When Ti4NiCu (P4/mmm) is calculated with PBEsol, the intrinsic resistivity at 300 K is 27 uOhm cm.
When ordered Ca0.2Sr0.8 (R-3m) is calculated with PBEsol (remark: doubtful), the intrinsic resistivity at 300 K is 38 uOhm cm.
When Ta5Sn (Cmmm) is calculated with PBEsol, the intrinsic resistivity at 300 K is 41 uOhm cm.
When ordered Zr0.5Hf0.5Ru (P4/mmm) is calculated with r2SCAN, the intrinsic resistivity at 300 K is 7 uOhm cm.
We ran r2SCAN on L12 NbCo3 (Pm-3m) and found that its intrinsic resistivity at 300 K is 10 uOhm cm.
We ran PBEsol on Sr2Ag3Al (Cm) (on the lattice of Sr2Zn3Al) and found that its intrinsic resistivity at 300 K is 35 uOhm cm.
When SrNiCu2 (R3m) is calculated with PBEsol, the intrinsic resistivity at 300 K is 6 uOhm cm.
When BaAgIn2Ge (Imm2) is calculated with PBEsol, the intrinsic resistivity at 300 K is 34 uOhm cm.
We ran r2SCAN on ZrTa3Si2 (Fmm2) and found that its intrinsic resistivity at 300 K is 33 uOhm cm.
When HfRu2Si2 (I4/mmm) is calculated with r2SCAN, the intrinsic resistivity at 300 K is 21 uOhm cm.
When Ti2AlN (R3m) is calculated with PBEsol, the intrinsic resistivity at 300 K is 18 uOhm cm. When Ti2AlN (211 MAX phase, P63/mmc) is measured, the resistivity is 34.3 μΩ cm (300 K, sample b, residual resistivity ratio 2.8).
We ran PBEsol on Ag4SnSb (P4mm) and found that its intrinsic resistivity at 300 K is 13 uOhm cm.
We ran r2SCAN on Nb2W4Mo3 (P-3m1) and found that its intrinsic resistivity at 300 K is 5 uOhm cm.
We ran PBEsol on Zr6CB5 (P4/mmm) and found that its intrinsic resistivity at 300 K is 11 uOhm cm.
When BaSrCu2Ga2 (P-3m1) (on the lattice of BaSrPd2Ga2) is calculated with PBEsol, the intrinsic resistivity at 300 K is 40 uOhm cm.
When Mg3Ir2Ag (P4/mmm) is calculated with PBEsol, the intrinsic resistivity at 300 K is 7 uOhm cm.
When HfZrInGa (P4mm) is calculated with r2SCAN, the intrinsic resistivity at 300 K is 19 uOhm cm.
When NbZr3 (Pmm2) is calculated with PBEsol, the intrinsic resistivity at 300 K is 49 uOhm cm.
We ran PBEsol on L12 YPd3 and found that its intrinsic resistivity at 300 K is 10 uOhm cm.
When YZr3 (P6_3/mmc) is calculated with PBEsol, the intrinsic resistivity at 300 K is 48 uOhm cm.
We ran PBEsol on delta-AuSn (P63/mmc) (+1% uniaxial strain along [11-20], other dimensions held) and found that its intrinsic resistivity at 300 K is 11 uOhm cm. In experiments on unstrained AuSn (P63/mmc), the resistivity is 8 μΩ cm (298 K).
When ZrMo3CN (Imm2) is calculated with r2SCAN, the intrinsic resistivity at 300 K is 44 uOhm cm.
We ran r2SCAN on Mg6IrAg2 (P-3m1) and found that its intrinsic resistivity at 300 K is 9 uOhm cm.
When BaIrNiAu (R3m) (on the lattice of BaIrNiCu) is calculated with r2SCAN, the intrinsic resistivity at 300 K is 19 uOhm cm.
When Mg5Li (P-62m) (using the Mg5Zn cell parameters) is calculated with PBEsol, the intrinsic resistivity at 300 K is 5 uOhm cm.
We ran r2SCAN on ordered Zr0.5Ti0.5B2 (P6/mmm) (2/2 superlattice) and found that its intrinsic resistivity at 300 K is 7 uOhm cm.
When PtGeSi (P4/nmm) is calculated with PBEsol, the intrinsic resistivity at 300 K is 21 uOhm cm.
When Ti3MoRh2 (P4/mmm) is calculated with r2SCAN, the intrinsic resistivity at 300 K is 29 uOhm cm.
We ran PBEsol on HfRhSi2 (Pmn21) and found that its intrinsic resistivity at 300 K is 68 uOhm cm.
We ran r2SCAN on W2TaAl (P4_2/mmc) and found that its intrinsic resistivity at 300 K is 55 uOhm cm.
When Zr3Nb3Ir2 (R32) (on the lattice of Ti3Nb3Ir2) is calculated with r2SCAN, the intrinsic resistivity at 300 K is 27 uOhm cm.
When rock-salt InP (Fm-3m) is calculated with PBEsol (remark: doubtful), the intrinsic resistivity at 300 K is 25 uOhm cm.